Computed values

Crystal & System & Method & Remark & Result \\
\hline
SiCl2SiCl3 adsorbate on a tetragonal MoSi2(112) slab with Si termination and a pre-existing N adlayer of 7.3 atoms nm⁻² & surface cell area 1.24 nm² & r2SCAN+rVV10//rev-vdW-DF2 & the same calculation in rev-vdW-DF2 missed its lab check on clean surfaces; the surface itself rearranges; the layer has a lower arrangement that the search missed; may include a further rebuilding of the surface & formation energy (against HCl(g), SiH4(g) and H2(g)) -5.18 eV; change in adsorption energy from the clean surface (positive if weaker) 0.34 eV \\
unsupported (111) nanosheet comprising 5 cationic layers of orthorhombic Pca21-HfO2 & bulk P along [001], 2 surface oxygen per face per 45 Å² cell replaced, each by 2 fluorine atoms & r2SCAN on r2SCAN+rVV10 geometries & not checked against measurements & energy of the crystal that it was cut from relative to the bulk monoclinic (P21/c) phase 61.7 meV per cation \\
interstitial Rh atom in organosilicate glass (SiCOH) with CH3:Si = 1:1 & total cell charge -1, mean over cells of the lowest-energy site & r²SCAN & the glass is a bond-switching model & Bader charge of Rh -0.60 e; net spin moment 0 μB \\
amorphous SiO2 with 4.1 F atoms/nm² & surface Si atom (bonded to F and 3 O; 1.6 Å below the surface's top heavy atom; one of 4 alike) & HSE06 ΔSCF on r2SCAN+rVV10 geometries & its lab check passed, but had no case like this; one small patch, and a learned potential made the glass; the surface is metastable, as it has a lower form & core-level Si 2p3/2 binding energy (from the vacuum level, calibrated to one measured line) 109.85 eV; core-level Si 2p3/2 binding-energy shift (relative to the substrate's own line) 0.29 eV \\
amorphous ternary oxide containing indium and zinc in a mole ratio of 2 to 1 & O atom (bonded to 2 In and 2 Zn; 3.97 Å from the defect) at an O vacancy holding one H (charge -1; as H on metal; the missing O was bonded to 3 In and 1 Zn; nearest metals Zn at 1.8 Å, In at 1.8 Å, In at 2.2 Å, Zn at 2.9 Å and In at 3.2 Å) & HSE06 on r2SCAN geometries & such values missed their lab check; a learned potential made the glass; it may ionize in a larger cell; metals trap two of the electrons, and in HSE06 such forms are almost never as stable as charge +1; the sign means little, as η is near 1 & quadrupole coupling C_Q of ¹⁷O 3.27 MHz \\
Mg + Pd system (two neutral atoms in free space) & collision: head-on, energy: CM frame, electronic state: lowest found & scalar-relativistic ωB97M-V & not checked against measurements & distance of closest approach (at 1 eV) 1.816 Å; distance of closest approach (at 3 eV) 1.687 Å; distance of closest approach (at 10 eV) 1.476 Å; distance of closest approach (at 30 eV) 1.248 Å; distance of closest approach (at 100 eV) 0.987 Å; distance of closest approach (at 300 eV) 0.740 Å \\
organosilica glass (SiCOH) with Si:CH3 = 3:2 (model composition Si27C18O45H54) & reaction Si-O + H2S → Si-SH + H-O of one molecule with one Si-O bond, scission of a representative 1.63 Å bond, with 3 O and 1 C around the attacked silicon and 2 Si subtending 148° at the leaving oxygen & rev-vdW-DF2 on r2SCAN+rVV10 geometries & not checked against measurements; the glass is a bond-switching model & energy of the molecule beside the bond before it reacts (relative to the free gas and the empty glass) 0.06 eV \\
Al + Ga system (two neutral atoms in free space) & putative electronic ground state & scalar-relativistic r2SCAN & - & highest occupied orbital energy (0.2 Å apart) -4.18 eV; highest occupied orbital energy (0.25 Å apart) -4.19 eV; highest occupied orbital energy (0.3 Å apart) -4.28 eV; highest occupied orbital energy (0.35 Å apart) -4.69 eV; highest occupied orbital energy (0.4 Å apart) -6.57 eV; highest occupied orbital energy (0.45 Å apart) -6.70 eV \\
the gas-phase protolysis Co(tmeda)Cl2 + HCOOH → Co(tmeda)(HCOO)Cl + HCl & tmeda: tetramethylethylenediamine & collision-limit rate theory on PW6B95-D3(BJ)//ωB97X-D3(BJ) & the same calculation in ωB97M-V missed its lab check on rates; no saddle was found, and the real rate may be far lower; a second search found a slower path, over a saddle & log10 of an upper bound on the rate constant in cm³ molecule⁻¹ s⁻¹ (100 °C, high-pressure limit) -14.8; log10 of an upper bound on the rate constant in cm³ molecule⁻¹ s⁻¹ (200 °C, high-pressure limit) -13.9; log10 of an upper bound on the rate constant in cm³ molecule⁻¹ s⁻¹ (300 °C, high-pressure limit) -13.3; log10 of an upper bound on the rate constant in cm³ molecule⁻¹ s⁻¹ (400 °C, high-pressure limit) -12.9 \\
Cu2O(100) with 5.6 bridging OH per nm² (a model of copper's native oxide) & H2O adsorbed on a full inhibitor layer of bis(dimethylamino)dimethylsilane (bound by SiMe2(NMe2)2 + H* → SiC4H12N* + C2H7N; 1.4 per nm²), 1.43 nm² cell & transition-state theory on optB88-vdW//r2SCAN+rVV10 & r2SCAN+rVV10 missed its lab check on layers' densities and losses & Arrhenius activation energy of molecular desorption (250 °C) 0.48 eV; log10 of the rate constant of molecular desorption in s⁻¹ (150 °C) 10.4; log10 of the rate constant of molecular desorption in s⁻¹ (250 °C) 11.5; log10 of the rate constant of molecular desorption in s⁻¹ (350 °C) 12.2; log10 of the rate constant of molecular desorption in s⁻¹ (450 °C) 12.7 \\
initially unpassivated tungsten (110) surface with fluorine adsorbed to an areal density of 14.2 atoms/nm² & reaction F(g) → F(surface), 0.85 nm² surface cell & RPBE//r2SCAN+rVV10 & r2SCAN+rVV10 missed its lab check & mean reaction energy (from zero up to this coverage) -4.40 eV \\
gas-phase dissociative electron attachment e⁻ + SiF(NHMe) → SiF⁻ + NHMe & - & CCSD(T)//ωB97X-D3(BJ) & not checked against measurements & thermochemical threshold energy at 0 K 3.59 eV \\